Computed values

rupture of the Sn–O bond of Sn(OH)3-OSn(OH)3 (a molecular model of SnO2) on attack by acetic acid in water, 3 further explicit waters, etchant at 1 mol/L, a path on which the metal first binds the new group / PBE0-D3(BJ)/SMD//B3LYP-D4 (remark: this method missed its lab check; includes the metal's uptake of water; the metal may hold too few waters; forms with a further bridge, which can be much lower, were left out) / free energy of the pre-reaction complex with respect to the isolated reactants at 25 °C -69.4 kJ mol⁻¹ / Gibbs free energy change at 25 °C from the separated reactants to transition state 1 (Sn-O bond-forming step) -46.5 kJ mol⁻¹ / Gibbs free energy change from the separated reactants to the bond-intact intermediate bearing a new non-water ligand on the metal center at 25 °C -89.7 kJ mol⁻¹ / Gibbs free energy of TS2 (Sn–O bond cleavage with H transfer) relative to the separated reactants at 25 °C -47.7 kJ mol⁻¹ / Gibbs energy ΔG of the post-reactive complex relative to the reactants at infinite separation (25 °C) -77.1 kJ mol⁻¹
the aqueous oxidation of the Ga-P bond of Ga(OH)2(H2O)-PH2 (a cluster model of GaP) by H2O2, 4 further explicit waters, etchant at 1 mol/L, multistep oxidation / r²SCAN-D4/SMD//B3LYP-D4 (remark: this method missed its lab check; includes the metal's uptake of water; the metal may hold too few waters) / free energy of the pre-reaction complex with respect to the isolated reactants at 25 °C -19.9 kJ mol⁻¹ / Gibbs activation energy ΔG‡ of TS1 measured from the separate reactants (2 H transfers with formation of the Ga-O bond, 25 °C) 12.3 kJ mol⁻¹ / relative Gibbs energy of intermediate 1 (bond intact, new group other than H2O on the metal center, 25 °C, separated reactants = 0) -14.6 kJ mol⁻¹ / Gibbs energy ΔG at 25 °C of transition state 2 (2 hydrogen transfers) referenced to infinitely separated reactants 39.4 kJ mol⁻¹ / Gibbs energy of the 2nd intermediate with respect to the infinitely separated reactants at 25 °C (bond retained, new group other than water coordinated to the metal) -3.2 kJ mol⁻¹ / Gibbs free energy of TS3 relative to separated reactants, P-O formation with Ga-P and O-O cleavage and H transfer, at 25 °C 33.8 kJ mol⁻¹